Simulation summary

Crystal  Space group  Functional  max. polar LO freq. [cm⁻¹]  observed
GdZnAsO  P4/nmm  r2SCAN and HSE06  547  -
BaLaAgTeSe₂  Cmcm, no. 63  r2SCAN and r2SCAN+rVV10  184  -
SrZn₂AsN  Cmcm, no. 63  r2SCAN meta-GGA  789  -
SnB₄S₇  Pmn2₁, no. 31  r2SCAN meta-GGA  773  -
Mg₃Al₂Si₃O₁₂  Ia-3d, no. 230  r2SCAN meta-GGA  1057  -
double perovskite Ba₂ScTaO₆  Fm-3m, no. 225  r2SCAN meta-GGA  693  -
AlVO₄ (aluminium orthovanadate)  I-4, no. 82  r2SCAN meta-GGA  1075  -
Ga3O3(AsO4)  R3m  r2SCAN meta-GGA  1007  -
C₁₂H₈MnN₄S₂  C2/c, no. 15  r2SCAN+rVV10 and HSE06  3222  -
PtGeSe  Pca2₁, no. 29  r2SCAN meta-GGA  276  -
Nd₂NiMnO₆  P2₁/c, no. 14  r2SCAN+U and HSE06  682  -
BaLaAuSe₃  Cmcm, no. 63  r2SCAN and r2SCAN+rVV10  198  -
LaScGeO₅  C2/c, no. 15  r2SCAN meta-GGA  794  -
half-Heusler ScPtSb  -  r2SCAN meta-GGA  236  -
Zr₂(AsO₄)₂(SO₄)  Cc, no. 9  r2SCAN meta-GGA  1216  -
Nd4FeOS6  P63mc  r2SCAN and HSE06  451  -
LiSi₂N₃  Cmc2₁, no. 36  r2SCAN meta-GGA  1224  -
Ca₂BeSi₂O₇  P-42₁m, no. 113  r2SCAN meta-GGA  1107  -
MnVF₅  C2/c, no. 15  r2SCAN+U and HSE06  707  -
Li₃GaSiO₅  Pna2₁, no. 33  r2SCAN meta-GGA  1080  -
KMnCl₃ (potassium manganese trichloride)  Pnma, no. 62  r2SCAN+U and HSE06  284  -
SI₂O₆ (iodosyl sulfate)  C2/c, no. 15  r2SCAN and r2SCAN+rVV10  1148  -
Ba₄InIrO₈  Cmmm, no. 65  r2SCAN and HSE06  671  -
Ba₄Mn₃O₇(BO₃)  Amm2, no. 38  r2SCAN+U and HSE06  1323  -
Mg14FeCrO16  Pmmm  r2SCAN+U and HSE06  711  -
ZnCrSF₅  P1, no. 1  r2SCAN+U and HSE06  650  -
defect chalcopyrite CdGa2S4  I-4  r2SCAN meta-GGA  390  -
KReO₄ (potassium tetraoxorhenate(VII))  I4₁/a, no. 88  r2SCAN meta-GGA  972  -
Yb₂Ru₂O₇ (ytterbium ruthenate)  Fd-3m, no. 227  PBEsol+U  694  -
AuS  C2/m  r2SCAN and r2SCAN+rVV10  346  -
TlNdSe₂  R-3m, no. 166  r2SCAN and r2SCAN+rVV10  195  -
gamma-copper monobromide  F-43m, no. 216  r2SCAN meta-GGA  158  zone-centre LO phonon 164 cm⁻¹ (from phonon structure interval of free-exciton excitation spectrum, low temperature, luminescence excitation spectrum)